First-principles data

cobalt in Fm3̄m, no. 225, stretched along [100], otherwise unconstrained; DFT (PBEsol) (remark: past the first instability in PBEsol); true stress σ at a tensile strain of 45%: 40.6 GPa; true stress σ at a tensile strain of 47.5%: 40.1 GPa
tungsten in Im3̄m, no. 229, ordered alloy with Zn on 1 of 16 W sites, neutral W₁₅Zn supercell, space group Pm-3m, uniaxial tension along [100], transverse stresses relaxed; RPBE; true stress σ at a tensile strain of 1%: 3.30 GPa; true stress σ at a tensile strain of 2.5%: 7.78 GPa; true stress σ at a tensile strain of 5%: 14.1 GPa; true stress σ at a tensile strain of 7.5%: 18.6 GPa; true stress σ at a tensile strain of 10%: 21.0 GPa; true stress σ at a tensile strain of 12.5%: 21.8 GPa
magnesium fluoride in P4₂/mnm, no. 136, rutile structure, uniaxial tensile stress along [110]; RPBE (remark: past the first instability in r2SCAN); true stress σ at a tensile strain of 10%: 9.11 GPa; true stress σ at a tensile strain of 11.2%: 9.44 GPa; true stress σ at a tensile strain of 11.9%: 9.56 GPa; true stress σ at a tensile strain of 12.5%: 9.52 GPa; true stress σ at a tensile strain of 13.8%: 9.66 GPa; true stress σ at a tensile strain of 15%: 9.60 GPa
copper in Fm3̄m, no. 225, ordered alloy with S on 1 of 16 Cu sites, neutral Cu₁₅S cell with Im-3m symmetry, [110] tension, lateral contraction and shears free to relax; DFT (PBEsol); true stress σ at a tensile strain of 10%: 4.18 GPa